Crystal  Space group  Functional  Incompressibility [GPa]
CrFeCoSn  F-43m  PBEsol  205
P1 Pd1 Sr1  I41md  LDA  93
Au1 Pd1 Sc2  P4/mmm  PBEsol  120
Hf1 S7 Se1 Sn3  R3m  PET-OMat-S (machine-learned potential)  36
In2 Mg1 S3 Se1  P1  PBEsol  30
Al1 Ga1 Sb2  Pmm2  PET-OMAD-S (machine-learned potential)  48
Au1 Co1 Ni1  I4mm  PET-OMat-S (machine-learned potential)  166
As1 Ga1 O4  C2221  PBEsol  16